Calculated properties

When the band of the symmetric C-H stretch of CH3 bonded to N (4 modes per cell) at the reacting site after the step O-SiMe3* + SiH(NMe2)3 → O-SiH(NMe2)2* + SiMe3(NMe2) (earlier: SiMe3(NMe2) binds at O-H and loses NMe2 as HNMe2) on (101)-oriented alpha-cristobalite SiO<sub>2</sub> with 4.9 Q3 Si-OH surface sites per nm² (1.6 nm² per periodic cell) is calculated with rev-vdW-DF2 (remark: such values missed their lab check in r2SCAN+rVV10; the product may have lower forms), the intensity-weighted band center in the harmonic approximation is 2886 cm^-1.